amorphous Ga-Zn oxide (Ga:Zn = 1:1), Ga atom (bonded to 4 O; to 5 O without the defect; 2.37 Å from the defect) at an O vacancy holding one H (charge +1; as H on metal; the missing O was bonded to 3 Ga; nearest metals Ga at 1.9 Å, Ga at 2.4 Å, Ga at 2.8 Å, Zn at 2.9 Å and Zn at 3.4 Å) | r2SCAN meta-GGA (remark: such values missed their lab check; a learned potential made the glass) | ⁷¹Ga C_Q 40.9 MHz | quadrupolar asymmetry parameter η<sub>Q</sub> 0.40
In-Ga-O in the amorphous phase (In:Ga at. ratio 1:2), Ga atom (bonded to 4 O at 1.81 to 1.88 Å), quenched structure 3, no defects | HSE06 on r2SCAN geometries (remark: such values missed their lab check; a learned potential made the glass) | ⁷¹Ga C_Q 11.6 MHz
In-Ga-O in the amorphous phase (In:Ga at. ratio 1:5), Ga atom (bonded to 4 O; 3.85 Å from the defect) at an O vacancy holding two H (charge 0; as two H on metals; the missing O was bonded to 3 Ga; nearest metals Ga at 2.0 Å, Ga at 2.1 Å, Ga at 2.5 Å, Ga at 3.4 Å and In at 3.5 Å) | HSE06 on r2SCAN geometries (remark: such values missed their lab check; a learned potential made the glass; the sign means little, as η is near 1) | ⁷¹Ga C_Q -14.3 MHz
amorphous In-Ga-Zn oxide (In:Ga:Zn = 2:3:1), Ga atom (bonded to 4 O; to 5 O without the defect; 2.30 Å from the defect) at an O vacancy (charge 0; the missing O was bonded to 1 In, 2 Ga and 1 Zn; nearest metals In at 1.6 Å, Ga at 1.7 Å, Ga at 2.3 Å, Zn at 2.8 Å and Ga at 3.4 Å) | HSE06 on r2SCAN geometries (remark: such values missed their lab check; a learned potential made the glass) | ⁷¹Ga C_Q -17.6 MHz
Ga-Zn-O in the amorphous phase (Ga:Zn at. ratio 5:1), Ga atom (neighbours O at 1.84, 1.84 and 1.87 Å; H at 1.60 Å; nearest metal Zn at 2.97 Å; 1.6 Å from the defect) at an O vacancy holding one H (charge +1; as H on metal; the missing O was bonded to 3 Ga; nearest metals Ga at 1.9 Å, Ga at 2.0 Å, Ga at 2.3 Å, Ga at 3.4 Å and Ga at 3.4 Å) | r2SCAN meta-GGA (remark: such values missed their lab check; a learned potential made the glass) | ⁷¹Ga C_Q 22.4 MHz | quadrupolar asymmetry parameter η<sub>Q</sub> 0.56
In-Ga-O in the amorphous phase (In:Ga at. ratio 1:1), Ga atom (bonded to 4 O; 3.64 Å from the defect) at an O vacancy holding one H (charge +1; as H on metal; the missing O was bonded to 1 In and 2 Ga; nearest metals Ga at 1.9 Å, In at 2.2 Å, Ga at 2.4 Å, Ga at 2.9 Å and Ga at 3.5 Å) | r2SCAN meta-GGA (remark: such values missed their lab check; a learned potential made the glass; the sign means little, as η is near 1) | ⁷¹Ga C_Q 9.4 MHz | quadrupolar asymmetry parameter η<sub>Q</sub> 1
Ga<sub>2</sub>O<sub>3</sub> with an amorphous structure, Ga atom (bonded to 4 O at 1.81 to 1.92 Å) (the lower in coupling of 2 such), quenched structure 8, no defects | r2SCAN meta-GGA (remark: such values missed their lab check; a learned potential made the glass; the sign means little, as η is near 1) | ⁷¹Ga C_Q -17.8 MHz | quadrupolar asymmetry parameter η<sub>Q</sub> 0.91
amorphous In-Ga-Zn oxide (In:Ga:Zn = 2:1:1), Ga atom (bonded to 4 O; 3.96 Å from the defect) at an O vacancy (charge 0; the missing O was bonded to 1 In and 2 Ga; nearest metals In at 1.6 Å, Ga at 1.7 Å, Ga at 2.2 Å, Zn at 3.4 Å and Zn at 3.5 Å) | LAK on r2SCAN geometries (remark: such values missed their lab check; a learned potential made the glass) | ⁷¹Ga C_Q -11.9 MHz
amorphous oxide with a metal composition of In:Ga:Zn = 1:4:1, Ga atom (bonded to 4 O; 2.88 Å from the defect) at an O vacancy (charge +2; the missing O was bonded to 2 Ga and 1 Zn; nearest metals Ga at 2.2 Å, Zn at 2.5 Å, Ga at 2.9 Å, Ga at 3.0 Å and Ga at 3.2 Å) | LAK on r2SCAN geometries (remark: such values missed their lab check; a learned potential made the glass; includes a lasting rearrangement of the glass) | ⁷¹Ga C_Q -27.5 MHz
amorphous oxide with a metal composition of In:Ga:Zn = 1:3:2, Ga atom (bonded to 5 O; to 4 O without the defect; 3.49 Å from the defect) at an O vacancy (charge +2; the missing O was bonded to 2 Ga and 1 Zn; nearest metals Ga at 1.9 Å, Zn at 2.6 Å, Ga at 2.6 Å, Ga at 3.3 Å and Zn at 3.4 Å) | HSE06 on r2SCAN geometries (remark: such values missed their lab check; a learned potential made the glass) | ⁷¹Ga C_Q -8.9 MHz
In-Ga-O in the amorphous phase (In:Ga at. ratio 2:1), Ga atom (bonded to 4 O; 2.80 Å from the defect) at interstitial H (charge -1; as a hydroxyl; nearest metals In at 2.6 Å, In at 2.6 Å, Ga at 2.8 Å, Ga at 2.9 Å and In at 2.9 Å) | r2SCAN meta-GGA (remark: such values missed their lab check; a learned potential made the glass; it may ionize in a larger cell; metals trap two of the electrons, and in HSE06 such forms are almost never as stable as charge +1; includes a lasting rearrangement of the glass) | ⁷¹Ga C_Q -11.7 MHz | quadrupolar asymmetry parameter η<sub>Q</sub> 0.89
InGaZnO<sub>4</sub> with an amorphous structure, Ga atom (bonded to 4 O; 2.21 Å from the defect) at an O vacancy with one H 3.4 Å away (charge -1; as H on metal; the missing O was bonded to 3 In and 1 Ga; the metals nearest to the vacant site are Ga at 1.5 Å, Zn at 1.9 Å, Ga at 2.2 Å, Zn at 3.2 Å and Ga at 3.3 Å) | HSE06 on r2SCAN geometries (remark: such values missed their lab check; a learned potential made the glass; metals trap two of the electrons, and in HSE06 such forms are almost never as stable as charge +1) | ⁷¹Ga C_Q 25.3 MHz
Ga-Zn-O in the amorphous phase (Ga:Zn at. ratio 1:2), Ga atom (bonded to 4 O; 3.87 Å from the defect) at interstitial H (charge -1; as H on metal; nearest metals Zn at 1.6 Å, Zn at 1.8 Å, Ga at 3.2 Å, Ga at 3.4 Å and Zn at 3.5 Å) | LAK on r2SCAN geometries (remark: such values missed their lab check; a learned potential made the glass; usually not the lowest form at this charge; includes a lasting rearrangement of the glass) | ⁷¹Ga C_Q 14.3 MHz
amorphous oxide with a metal composition of In:Ga:Zn = 1:3:6, Ga atom (bonded to 4 O; 3.55 Å from the defect) at interstitial H (charge +1; as a hydroxyl; nearest metals Ga at 2.2 Å, Zn at 2.3 Å, Zn at 2.3 Å, Zn at 2.7 Å and Zn at 2.8 Å) | r2SCAN meta-GGA (remark: such values missed their lab check; a learned potential made the glass; includes a lasting rearrangement of the glass) | ⁷¹Ga C_Q 17.1 MHz | quadrupolar asymmetry parameter η<sub>Q</sub> 0.39
amorphous In-Ga-Zn oxide (In:Ga:Zn = 1:1:2), Ga atom (bonded to 4 O; 3.70 Å from the defect) at an O vacancy (charge +2; the missing O was bonded to 2 In and 1 Ga; nearest metals In at 2.3 Å, In at 2.3 Å, Ga at 3.2 Å, Ga at 3.3 Å and Ga at 3.3 Å) | HSE06 on r2SCAN geometries (remark: such values missed their lab check; a learned potential made the glass; includes a lasting rearrangement of the glass) | ⁷¹Ga C_Q 8.8 MHz
amorphous oxide with a metal composition of In:Ga:Zn = 3:2:1, Ga atom (neighbours O at 1.83, 1.85 and 1.91 Å; H at 1.59 Å; nearest metal Zn at 3.08 Å; 1.59 Å from the defect) at interstitial H (charge -1; as H on metal; nearest metals Ga at 1.6 Å, In at 2.3 Å, Zn at 2.7 Å, In at 2.8 Å and In at 3.3 Å) | r2SCAN meta-GGA (remark: such values missed their lab check; a learned potential made the glass; usually not the lowest form at this charge) | ⁷¹Ga C_Q 19.5 MHz | quadrupolar asymmetry parameter η<sub>Q</sub> 0.25
amorphous In-Ga-Zn oxide (In:Ga:Zn = 1:2:1), Ga atom (bonded to 4 O at 1.79 to 1.88 Å), defect-free, quenched sample 5 | r2SCAN meta-GGA (remark: such values missed their lab check; a learned potential made the glass) | ⁷¹Ga C_Q -20.9 MHz | quadrupolar asymmetry parameter η<sub>Q</sub> 0.44
Ga-Zn-O in the amorphous phase (Ga:Zn at. ratio 2:1), Ga atom (bonded to 4 O at 1.82 to 1.88 Å) (the higher in coupling of 2 such), quenched structure 6, no defects | r2SCAN meta-GGA (remark: such values missed their lab check; a learned potential made the glass) | ⁷¹Ga C_Q 17.4 MHz | quadrupolar asymmetry parameter η<sub>Q</sub> 0.54